{"compound": "AlB2-type chromium diboride", "system": "(101̄1) surface plane, 9.6 Å film", "method": "PET-OMat-S (machine-learned potential)", "γ_surf [J m-2]": 1.4}
{"compound": "HfSb2", "space_group": "Pnnm", "system": "(010) surface, 11.2 Å film", "method": "HISS", "remark": "doubtful: it includes the strain energy of another functional's geometry", "γ_surf [J m-2]": 1.0}
{"compound": "Mg4ScZn5", "space_group": "P4/mmm", "system": "(110) surface, 9.2 Å film", "method": "LDA", "remark": "doubtful: it includes the strain energy of another functional's geometry", "γ_surf [J m-2]": 1.0}
{"compound": "NaAg2TlSe2", "space_group": "P-3m1", "system": "(11-20) surface, 8.9 Å film", "method": "HSE06", "γ_surf [J m-2]": 0.3}
{"compound": "orthorhombic ordered Ga₀.₂Al₀.₈P₀.₂Sb₀.₈", "space_group": "Imm2, #44", "system": "(100) surface plane, 6.4 Å film", "method": "PET-MAD-S 1.6 (machine-learned potential)", "γ_surf [J m-2]": 0.7}
{"compound": "Nb6CP2", "space_group": "C2/m", "system": "(110) surface, 12.7 Å film", "method": "r2SCAN", "γ_surf [J m-2]": 2.7}
{"compound": "monoclinic Al₄NiSc", "space_group": "P2₁/m, #11", "system": "(110) surface plane, 11.4 Å film", "method": "MACE-MPA-0 (machine-learned potential)", "γ_surf [J m-2]": 1.5}
{"compound": "tetragonal In₄PdY₅", "space_group": "P4/mmm, #123", "system": "(110) surface plane, 9.9 Å film", "method": "HISS", "remark": "doubtful: it includes the strain energy of another functional's geometry", "γ_surf [J m-2]": 1.0}
{"compound": "rhombohedral ordered In₀.₂Al₀.₈As₀.₂Sb₀.₈", "space_group": "R3m, #160", "system": "(112̄0) surface plane, 6.5 Å film", "method": "r2SCAN+D3(BJ)-ATM", "γ_surf [J m-2]": 0.7}
{"compound": "tetragonal Al₃NiPtRh", "space_group": "P4mm, #99", "system": "(110) surface plane, 8.3 Å film", "method": "r2SCAN", "γ_surf [J m-2]": 1.6}
{"compound": "tetragonal Al₃CoNi₃Pt", "space_group": "P4mm, #99", "system": "(110) surface plane, 8.0 Å film", "method": "r2SCAN+rVV10", "remark": "doubtful: it includes the strain energy of another functional's geometry", "γ_surf [J m-2]": 2.3}
{"compound": "orthorhombic YZn₆Zr₅", "space_group": "Immm, #71", "system": "(001) surface plane, 21.2 Å film", "method": "HSE06", "remark": "doubtful: it includes the strain energy of another functional's geometry", "γ_surf [J m-2]": 1.8}